First-principles data

the N-for-O substitution in the near-interface region of an a-Al2O3/bixbyite In2O3(001) stack (at a depth of 2.5 Å from interface 1 in bixbyite In2O3) was studied in HISS (remark: one site in one model; the same calculation in HSE06 missed its lab check), where its transition level above valence band of bixbyite In2O3 (+3/0) equals 2.07 eV and its transition level above valence band of bixbyite In2O3 (0/-1) equals 2.50 eV.